DFT results

Formula & Space group & System & Theory & Remark & Result \\
\hline
rhombohedral Cd$_3$HgZn$_3$S$_7$ & #160 & neutral missing S atom (v$_{S}$) (site 3 of 7), 42-atom cell, from the pure elements & DFT (PBEsol) & - & defect formation energy 1.78 eV \\
tetragonal Y$_2$Pt$_3$CuGe$_4$ & #115 & neutral missing Y atom (v$_{Y}$), 30-atom cell, from the pure elements & mBEEF & doubtful: it includes the strain energy of another functional's geometry & defect formation energy 4.42 eV \\
NaLiY2F8 & Cmcm & Cl substituting for F (next to 1 Na and 2 Y), 1 in 16 & MS0 & doubtful: it includes the strain energy of another functional's geometry & ΔE$_{sub}$ 2.71 eV \\
cubic SrMoF$_6$ & #225 & (001) surface plane, 13.0 Å film & DFT (PBEsol) & - & work function φ 4.64 eV \\
monoclinic Ca$_6$SeTe$_5$ & #12 & (010) surface plane, 19.8 Å film & vdW-DF3-opt2 & - & calculated bandgap 1.34 eV \\
monoclinic Ta$_2$W$_2$MoS$_{10}$ & #8 & 2D slab, 1 layer & PET-OMAD-S (machine-learned potential) & doubtful: it includes the strain energy of another functional's geometry & ΔH$_f$ -1.00 eV per atom \\
tetragonal Ti$_4$IrAu & #123 & Pt dopant on an Ir site (Pt$_{Ir}$), 1 in 4 & HSEsol & - & electronic DOS in a window of about ±0.4 eV centered on the Fermi energy 0.351 states/eV per atom \\
tetragonal Sc$_5$CoNi$_4$ & #123 & (110) surface plane, 4.4 Å film & r2SCAN meta-GGA & - & total magnetic moment per atom 0.01 Bohr magnetons per atom \\
In3AlAs2Sb2 & Pmm2 & neutral Al vacancy, 32-atom cell, from the pure elements & r2SCAN meta-GGA & - & defect formation energy 3.10 eV \\
triclinic InNH$_5$OF$_4$ & #2 & neutral missing H atom (v$_{H}$) (site 3 of 5), 24-atom cell & GW (G0W0 from r²SCAN) & - & calculated E$_{LUMO}$ − E$_{HOMO}$ 5.497 eV \\
Cs2TeI4 & I4/mmm & Bi substituting for Te, 1 in 4 & DFT (PBEsol) & - & cell spin magnetic moment 1 Bohr magnetons; maximum local spin moment 0.463 Bohr magnetons \\
monoclinic TaMoS$_3$Se & #8 & - & DFT-LDA & - & calculated bandgap 0.00 eV \\